Calculated properties

LuOH in No. 166 | HSE06 hybrid DFT | ΔEf: -2.35 eV/atom
YGeS in P4/nmm | r2SCAN meta-GGA | bulk modulus: 87 GPa
PdSnBi2 in No. 65, lattice fixed to that of PdSnSb2 | DFT (PBEsol) | density of electronic states g(E) within roughly 0.2 eV on either side of the Fermi level: 0.528 states/eV per atom
Hf2AlN in No. 12 | DFT (PBEsol) | calculated Eg: 0.00 eV